crystal  symmetry  case  theory  remark  change in the relaxed work of separation per B atom (its segregation energy from the crystal to the new surface, negative if it embrittles) [eV]  relative change in the relaxed work of separation (from the pure crystal's) [%]
cubic Cu (copper)  Fm-3m  (111) cleavage with B occupying interstitial sites on the fracture plane, 1 B per 4 primitive in-plane unit cells (planar density 4.52 × 10¹⁴ cm⁻²), electrically neutral cell, fracture plane between layers initially 2.06 Å apart  PBEsol on rescaled r2SCAN geometries  not checked against measurements; a lower form of the guests in the crystal wasn't tried  -0.32  -7.1